We ran r²SCAN on TiTa$_2$Rh (P4mm) and found that its calculated band gap with SOC is 0.00 eV.
When La2TaS6 (P21/c) is calculated with HSE, the calculated band gap with SOC is 0.00 eV.